Compound & Space group & Case & Functional & Remark & Result & measured \\
\hline
Pt$_3$Rh$_6$TaTi$_2$ & Pmm2 & - & r²SCAN & - & calculated band gap 0.0 eV & - \\
B$_2$HfV & P6$_3$/mmc & - & GGA-PBE & - & net magnetic moment 0.0 μB per atom & - \\
GeSb2SeTe3 & - & sheet, +1% biaxial strain in its plane & GGA-PBE & - & calculated band gap 0.2 eV & - \\
Sn$_2$W & P6$_4$22 & - & GGA-PBE & - & calculated band gap 0.0 eV & - \\
In$_5$N$_6$Y & P31m & - & GGA-PBEsol & doubtful & hole mass (harmonic mean over directions) 0.315 m_e & - \\
InGa4N5 & R3m & - & PET-OMat-S (machine-learned potential) & - & volume 13 Å³ per atom & - \\
IMg$_2$P & R3m & - & PBE+D3(BJ) & - & shear modulus (Hill average) 10.48 GPa; Young's modulus (Hill average) 28.03 GPa; elastic constant C11 65.35 GPa; elastic constant C12 35.57 GPa; elastic constant C13 10.65 GPa & - \\
ordered NbMoS$_{0.5}$Se$_{3.5}$ & P3m1 & +1% biaxial strain in the (0001) plane & PBE+D3(BJ) & - & strain normal to the (0001) plane -0.416 % & - \\
ordered CuAl$_{0.5}$Ga$_{0.5}$O$_2$ & P$\bar{3}$m1 & - & LDA & - & elastic constant C33 575.9 GPa; elastic constant C44 35.86 GPa; Poisson's ratio (Hill average) 0.321; longitudinal speed of sound in a polycrystal 6.968 km/s; transverse speed of sound in a polycrystal 3.577 km/s; elastic Debye temperature 550.5 K & - \\
SiGeC2 & P-6m2 & -2.25% biaxial strain in the (10-10) plane, other dimensions held & rev-vdW-DF2 & without LO-TO splitting & highest zone-center phonon frequency 955 cm⁻¹ & - \\
ordered Sn$_{0.5}$Ge$_{0.25}$Si$_{0.25}$ & Pm & -2% uniaxial strain along [001] & r²SCAN & - & energy relative to the unstrained cell 4.175 meV/atom; uniaxial stress, positive in tension -2.348 GPa & - \\
GeHfMg$_2$O$_6$ & R3 & +1.5% biaxial strain in the (0001) plane & GGA-PBE & doubtful & hole mass (harmonic mean over directions) 1.128 m_e & - \\
Ti2CrMoAl12 & P4/mmm & - & GGA-PBEsol & - & net magnetic moment 0.1 μB per atom & - \\
Ag$_2$GaTb & Fm$\bar{3}$m & - & LAK & - & net magnetic moment 1.5 μB per atom & - \\
Mg$_2$P$_4$PbSi & I$\bar{4}$ & at 10 GPa & PET-MAD-S 1.6 (machine-learned potential) & - & volume 21 Å³ per atom & - \\
HfSSe & - & sheet & HSE & doubtful & electron affinity 4.8 eV & - \\
As2S3 & - & sheet, +2% uniaxial strain in its plane, at right angles to a shortest lattice vector, other dimensions held & GGA-PBEsol & - & mean distance to the nearest neighbour 2.270 Å; height between the outermost atoms 2.530 Å; shortest distance from S to its first shell of neighbours 2.267 Å; longest distance from S to its first shell of neighbours 2.290 Å & - \\
AlGaN$_3$Y & C2/m & - & PET-OMAD-S (machine-learned potential) & - & volume 11 Å³ per atom & - \\
MgZnSe2 & P3m1 & +2.25% uniaxial strain along [11-20], other dimensions held & PET-OMat-S+D3(BJ) (machine-learned potential) & - & energy relative to the unstrained cell 3.072 meV/atom; uniaxial stress, positive in tension 1.762 GPa & - \\
MoP$_4$TaV$_2$ & P$\bar{6}$m2 & -3% biaxial strain in the (0001) plane & PET-MAD-S 1.6 (machine-learned potential) & - & volume 14 Å³ per atom & - \\
PbZnTe2 & R-3m & - & PET-OMat-S (machine-learned potential) & - & shear modulus (Hill average) 10.11 GPa; Young's modulus (Hill average) 28.20 GPa; elastic constant C11 58.68 GPa; elastic constant C12 39.91 GPa; elastic constant C13 33.86 GPa; elastic constant C33 70.34 GPa & - \\
AlBN$_2$ & P3m1 & - & GGA-PBEsol & - & formation energy -1.1 eV per atom & - \\
ordered HgSe$_{0.8}$Te$_{0.2}$ & I$\bar{4}$m2 & - & PET-OMat-S (machine-learned potential) & - & formation energy -0.2 eV per atom & - \\
GeO$_8$Ti$_3$ & Pmmm & - & GFN1-xTB (tight binding) & doubtful & hole mass (harmonic mean over directions) 0.958 m_e & - \\
PtSe$_2$ & - & two-dimensional structure, +1.2% biaxial strain in its plane & GGA-PBEsol & - & ionization potential 5.7 eV & - \\
cubic PbZrO3 & Pm-3m & - & SCAN & - & shear modulus (Hill average) 85.65 GPa; Young's modulus (Hill average) 220.8 GPa; elastic constant C11 335.6 GPa; elastic constant C12 93.59 GPa; elastic constant C44 67.77 GPa & C11 = 212.3 GPa (cubic perovskite, single crystal, paraelectric phase, about 151 K above the antiferroelectric transition, Brillouin light scattering), C44 = 71.3 GPa (cubic perovskite, single crystal, paraelectric phase, about 151 K above the antiferroelectric transition, Brillouin light scattering) \\
MoS$_4$Ta & C2/m & +1.5% uniaxial strain along [010] & PBE+D3(BJ) & - & longest distance from S to its first shell of neighbours 2.453 Å; mean transverse strain -0.249 % & - \\
TiTaCo6 & P4/mmm & +1.5% biaxial strain in the (100) plane & GGA-PBE & - & volume 12 Å³ per atom & - \\
Al$_2$In$_4$P$_3$Sb$_3$ & P3m1 & +2.25% uniaxial strain along [0001] & r²SCAN & - & energy relative to the unstrained cell 4.623 meV/atom; uniaxial stress, positive in tension 2.257 GPa & - \\
ZrPdSi4 & Amm2 & - & GGA-PBE & - & density of states within about 0.2 eV of the Fermi level 0.508 states/eV per atom & - \\
wurtzite AlN & - & +3% uniaxial strain along [11-20], other dimensions held & GGA-PBE & - & mean electron effective mass 0.29 electron masses & - \\
AuCu$_2$Ni$_6$Sn$_3$ & Immm & -2% biaxial strain in the (100) plane & MACE-MPA-0 (machine-learned potential) & - & volume 14 Å³ per atom & - \\